DFT results

With r2SCAN meta-GGA, we obtain for Zn₆AgCa₂ [Fm-3m, #225] a V_zz(Ca) of 0.00 ×10²¹ V/m², a V_zz(Ag) of 0.00 ×10²¹ V/m², a V_zz(Zn) of -1.65 ×10²¹ V/m², an EFG asymmetry parameter η at the Zn site of 0.00, an abs(C_Q) for Zn of 4.88 MHz and a highest-frequency Zn NQR line of 1.46 MHz. Calculations on Sr2Au4In3Ge [P-4m2] with r2SCAN meta-GGA yield a V/N of 24 Å3/atom. With r2SCAN meta-GGA, we obtain for Li3LaSb2 [P-3m1] a VB1–VB2 splitting of 0.07 eV. With r2SCAN meta-GGA, we obtain for Ir₄Sr₃Si₄ [Immm, #71] a Fermi-level density of states of 0.33 per eV per atom.